DFT results

With HISS+SOC, we obtain for As2 Cd2 K1 Na1 (P4mm, tetragonal) a volume of 25.9 Å³ per atom. With r2SCAN, we obtain for Au1 Cl1 Rb2 (Cmcm, orthorhombic) a volume of 36.6 Å³ per atom. With PET-MAD-S 1.6 (machine-learned potential), we obtain for Ba1 Li2 Na2 P2 (R-3m, rhombohedral) a formation energy of -0.83 eV per atom. With MS0, we obtain for Ag1 Sn2 Sr1 Zn1 (I-4m2, tetragonal) (constrained to the SrMgAgSn2 lattice) a density of states within about 0.2 eV of the Fermi level of 0.227 states/eV per atom. Calculations on C3 Ge1 Si4 (Pmm2, orthorhombic) (at 12 gigapascals) with HSE06 yield a calculated band gap of 0.00 eV. With PBEsol, we obtain for LaAuSe2 (C2/m) (-1% biaxial strain in the (001) plane) (remark: doubtful) a mean electronic relative permittivity of 9.126 and a long-wavelength refractive index (mean over directions) of 3.021. With HSE06, we obtain for As2 Cs1 Cu3 K2 (R-3m, rhombohedral) (at 2 gigapascals) a volume of 25.0 Å³ per atom. Calculations on Ba2 Br6 K1 Tl1 (R3, rhombohedral) with PET-MAD-S 1.6 (machine-learned potential) yield a formation energy of -2.19 eV per atom. Calculations on ZnGePAs (Cc) with PET-OMat-S (machine-learned potential) yield a formation energy of -0.19 eV per atom. With TM, we obtain for Al1 Br6 Cs2 Na1 (Fm-3m, cubic) (remark: doubtful) a hole mass (harmonic mean over directions) of 1.198 m_e. With PBEsol, we obtain for Hf1 Ti1 W1 (Imma, orthorhombic) a bulk modulus of 166 GPa. Calculations on Al1 Au1 Ti1 (F-43m, cubic) with PBEsol (remark: without LO-TO splitting) yield a highest zone-center phonon frequency of 277 cm⁻¹. With HSE06, we obtain for Cd1 O3 Sr2 (Imm2, orthorhombic) ((001)-plane biaxial strain: +2.4%, cell clamped out of plane) (remark: doubtful: the cells may differ in a second way, such as a distortion that only some of them made, so their differences needn't come from the stated change; without LO-TO splitting) a highest zone-center phonon frequency of 452 cm⁻¹. Calculations on As1 La1 O1 Ru1 (P4/nmm, tetragonal) with mBEEF yield a volume of 18.1 Å³ per atom. With mBEEF, we obtain for Hf1 Pt1 S8 Sn2 (C2/m, monoclinic) (remark: doubtful: it includes the strain energy of another functional's geometry) a formation energy of -0.69 eV per atom. With r2SCAN+rVV10, we obtain for P3 S1 Te2 Y6 (C2/m, monoclinic) a volume of 24.5 Å³ per atom. With PET-OMat-S (machine-learned potential), we obtain for Co2ZrGe2 (I4/mmm) a shear modulus (Hill average) of 68.32 GPa, a Young's modulus (Hill average) of 178.9 GPa, an elastic constant C11 of 223.6 GPa, an elastic constant C12 of 117.3 GPa, an elastic constant C13 of 121.3 GPa and an elastic constant C33 of 245.0 GPa. With r2SCAN+rVV10, we obtain for C2 Co1 N2 S1 Se1 (Cm, monoclinic) (remark: without LO-TO splitting) a highest zone-center phonon frequency of 2172 cm⁻¹. With r2SCAN, we obtain for Mo4 Nb1 Ta1 (Cmmm, orthorhombic) a longest distance from Mo to its first shell of neighbours of 2.793 Å. Calculations on Pd1 Pt3 (I4/mmm, tetragonal) with r2SCAN+SOC yield a density of states within about 0.2 eV of the Fermi level of 1.613 states/eV per atom. Calculations on CaOBr (C2/m) with MACE-MPA-0+D3(BJ) (machine-learned potential) yield a lowest optical phonon at the zone centre (negative if imaginary) of 62.29 cm⁻¹. Calculations on B7 N5 Sb2 (I-4m2, tetragonal) with revTPSS (remark: doubtful: it includes the strain energy of another functional's geometry) yield a formation energy of -0.11 eV per atom. Calculations on Al2 In1 N4 Y1 (I-4, tetragonal) with MS1 (remark: doubtful) yield a hole mass (harmonic mean over directions) of 1.392 m_e. Calculations on strontium digermanide (SrGe2) (R-3m, rhombohedral) with optPBE-vdW yield a lowest optical phonon at the zone centre (negative if imaginary) of 98.30 cm⁻¹. With rev-vdW-DF2, we obtain for In2 S1 Se1 (R3m, rhombohedral) a volume of 28.2 Å³ per atom. Calculations on Ir1 Si1 Ta1 (F-43m, cubic) (uniaxial [111] strain of -4.5%, laterally clamped) with r2SCAN yield a mean distance to the nearest neighbour of 2.479 Å, a shortest distance from Ta to its first shell of neighbours of 2.493 Å and a longest distance from Ta to its first shell of neighbours of 2.538 Å. Calculations on Ag1 Al2 Cu1 Se4 (I-4, tetragonal) with PET-MAD-S 1.6+D3(BJ) (machine-learned potential) yield a formation energy of -0.72 eV per atom. With LDA, we obtain for Al1 Cu1 Se4 Sn1 (I-4, tetragonal) ((001)-plane biaxial strain: +2%) an energy relative to the unstrained cell of 3.156 meV/atom and a mean in-plane stress, positive in tension of 1.065 GPa. With r2SCAN, we obtain for C3 Ge2 Mo1 (P3m1, trigonal) a formation energy of 0.48 eV per atom. Calculations on Ti2CuAl9 (P-3m1) with PBEsol yield a lowest optical phonon at the zone centre (negative if imaginary) of 48.45 cm⁻¹, a resistivity from phonons at 300 K (in the basal plane) of 15.18 μΩ cm, a resistivity from phonons at 300 K (along c) of 32.43 μΩ cm, an electron-phonon coupling constant λ of 0.414 and an electrons' mean free path at 300 K of 7.475 nm. With r2SCAN, we obtain for C3 Ga2 Hf5 (R-3m, rhombohedral) a lattice constant a of 3.287 Å, a lattice constant c of 49.67 Å, a density of 11.45 g/cm³, a mean distance to the nearest neighbour of 2.393 Å, a shortest distance from C to its first shell of neighbours of 2.229 Å and a longest distance from C to its first shell of neighbours of 2.351 Å. With PET-OMAD-S (machine-learned potential), we obtain for N4 Nb1 Ti3 (Pm-3m, cubic) a bulk modulus of 275 GPa.